cristobalite-like GeSe₂ (I-42d, tetragonal), substitutional lanthanum on the germanium site / r²SCAN+rVV10 with HSE06 band edges + a polaron self-interaction correction (remark: a charge may not be stable; this method missed its lab check on levels) / zero-phonon line for electron capture in charge state 0: 1.49 eV / relaxation energy E_rel (electron capture, initial charge 0): 0.62 eV / mean energy of the phonons coupled to electron capture by a center of charge 0: 16 meV / lower bound on the Huang–Rhys factor S for electron capture in charge state 0: 39.9 / classical ΔEb for nonradiative electron capture at charge 0: 0.31 eV / photoluminescence linewidth at 300 K for recombination of a conduction-band electron with the defect in charge state 0: 0.43 eV
fourth intermediate in the aqueous cleavage of the Si-N bond of Si(NH2)F2-N(SiH3)2 (a cluster model of silicon nitride) by HF with H3O⁺, 3 further explicit waters, etchant at 1 mol/L, its parts already together, associative path; at this point: adduct / B3LYP-D4/C-PCM / Si–N distance to the leaving group: 1.975 angstrom / Si–O bond distance (new bond): 1.748 angstrom / angle θ between the newly formed bond and the bond to the leaving group (LG): 90 degrees